DFT results

crystal; space group; case; method; remark; result; measured
K2UO4; I4/mmm; -; r2SCAN+SOC; -; "intrinsic Seebeck coefficient along the a axis at 900 K 706 uV/K; Sc (undoped, 900 K) 933 uV/K"; -
Ba2LaAg5S6 (barium lanthanum silver sulfide); No. 12; holes; HSE06+SOC; -; "thermopower S with 1e+18 carriers/cm³ at room temperature 508 uV/K; thermopower S with 1e+19 carriers/cm³ at room temperature 314 uV/K; thermopower S with 1e+20 carriers/cm³ at room temperature 142 uV/K; thermopower S with 1e+21 carriers/cm³ at room temperature 49 uV/K"; -
Sr2LaBiO6 (strontium lanthanum bismuth oxide); No. 148; -; DFT-r2SCAN; -; "per-axis rms displacement of Sr atoms from equilibrium at 0 K 0.045 angstrom; per-axis rms displacement of La atoms from equilibrium at 0 K 0.033 angstrom; per-axis rms displacement of Bi atoms from equilibrium at 0 K 0.027 angstrom; per-axis rms displacement of O atoms from equilibrium at 0 K 0.065 angstrom"; -
Au2HfTe3 (gold hafnium telluride); No. 12; holes; HSE06+SOC; -; "thermopower S with 1e+18 carriers/cm³ at 900 K 46 uV/K; thermopower S with 1e+19 carriers/cm³ at 900 K 395 uV/K; thermopower S with 1e+20 carriers/cm³ at 900 K 275 uV/K; thermopower S with 1e+21 carriers/cm³ at 900 K 107 uV/K"; -
tetragonal As2O5; -; holes; r2SCAN+SOC; The holes are so heavy that they may hop rather than move in bands, which the calculation assumes; "thermopower S with 1e+18 carriers/cm³ at room temperature 678 uV/K; thermopower S with 1e+19 carriers/cm³ at room temperature 480 uV/K; thermopower S with 1e+20 carriers/cm³ at room temperature 285 uV/K; thermopower S with 1e+21 carriers/cm³ at room temperature 115 uV/K"; -
BaAlBO3F2; No. 176; at T = 300 K; DFT-r2SCAN; -; "median free path of the heat carriers 12 nm; v_median of heat-carrying phonons 2.6 km/s; τ_median of heat-conducting phonons 5.2 ps"; -
WC-type MoC; -; -; DFT-r2SCAN; -; "unscreened plasma frequency 4.2 eV; rms Fermi velocity √⟨v_F²⟩ 0.60 ×10⁶ m/s; DOS at EF summed over both spin channels 0.19 per eV per atom; λep 0.18; λtr 0.19; phonon energy ħω where cumulative λtr(ω) reaches λtr/2 62 meV"; MoC (phase not stated): electron–phonon coupling constant 0.67
orthorhombic-I ZrO2; No. 61; at T = 300 K; DFT-r2SCAN; -; "grain-interior phonon thermal conductivity parallel to a at 100 nm grain size 7.3 W/(m K); lattice thermal conductivity κL of an individual 100 nm crystallite along the b axis 7.0 W/(m K); intragranular κ_lat along the c axis (grain size 100 nm) 5.2 W/(m K)"; -
Ba3P14 (barium phosphide); No. 14; -; DFT-r2SCAN; without LO-TO splitting; ω_max(Γ) 466 cm⁻¹; -
Pb2As3O6Br; P21/m; electrons; HSE06+SOC; -; "thermopower S with 1e+18 carriers/cm³ at 600 K -675 uV/K; thermopower S with 1e+19 carriers/cm³ at 600 K -477 uV/K; thermopower S with 1e+20 carriers/cm³ at 600 K -282 uV/K; thermopower S with 1e+21 carriers/cm³ at 600 K -107 uV/K"; -
wurtzite CdTe; -; -; r2SCAN+rVV10; -; "directionally averaged linear thermal expansion coefficient αL at 100 K 2.2 ppm/K; directionally averaged linear thermal expansion coefficient αL at 200 K 4.1 ppm/K; directionally averaged linear thermal expansion coefficient αL at room temperature 4.5 ppm/K; directionally averaged linear thermal expansion coefficient αL at 400 K 4.7 ppm/K; directionally averaged linear thermal expansion coefficient αL at 500 K 4.8 ppm/K; directionally averaged linear thermal expansion coefficient αL at 700 K 4.8 ppm/K"; CdTe (zincblende, F-43m): linear thermal expansion coefficient 4.9 10⁻⁶/K (average)
CsTbSiS4; P212121; -; r2SCAN+rVV10 and r2SCAN; -; "maximum TSM electromechanical coupling k² 0.0 %; maximum e31,f 0.04 C/m2; largest piezoelectric energy harvesting (PEH) figure of merit 0.02 GPa"; -
Ca6AlN5 (calcium aluminum nitride); No. 193; -; DFT-r2SCAN; -; theoretical band gap Eg 0.93 eV; -
Zr-Au compound ZrAu3; No. 59; -; DFT-r2SCAN; -; "vib. free energy (50 K) 18 meV per atom; vib. free energy (100 K) 11 meV per atom; vib. free energy (200 K) -18 meV per atom; vib. free energy (298 K) -59 meV per atom; vib. free energy (600 K) -229 meV per atom; vib. free energy (1000 K) -514 meV per atom"; -
Y3ScO6; R-3; -; DFT-r2SCAN; -; "frequency of the highest phonon mode 658 cm⁻¹; maximum ωLO(Γ) 652 cm⁻¹; average phonon wavenumber 334 cm⁻¹; Debye temperature from the first moment of the phonon density of states 640 K; width of the widest forbidden frequency range between phonon bands 16 cm⁻¹; ZPE 62.1 meV per atom"; -
Li3B7O12; No. 2; conduction-band electrons; HSE06+SOC; -; "max. power factor/τ (T = 300 K) 3.6 ×10¹⁰ W/(m K² s); max. power factor/τ (T = 600 K) 9.7 ×10¹⁰ W/(m K² s); max. power factor/τ (T = 900 K) 16 ×10¹⁰ W/(m K² s)"; -